When an O atom (bonded to 1 Ga and 2 Zn; 3.91 Å from the defect) at interstitial H (charge -1; as a hydroxyl; nearest metals Zn at 2.6 Å, Zn at 2.6 Å, In at 2.7 Å, Ga at 2.8 Å and Ga at 3.1 Å) in InGaZnO4 (amorphous, low density, 4.75 g/cm³) is calculated with DFT (r2SCAN) (remark: not checked against measurements; a learned potential made the glass; metals trap two of the electrons, and in HSE06 such forms are almost never as stable as charge +1; without the cell's charged background, about 0.2 eV higher per unit of positive charge; with the core hole its sign may differ), the initial-state O 1s core-level binding energy shift relative to the O average in the defect-free film is -0.34 eV and the initial-state oxygen 1s core-electron binding energy minus that of the same atom without the defect is -0.02 eV.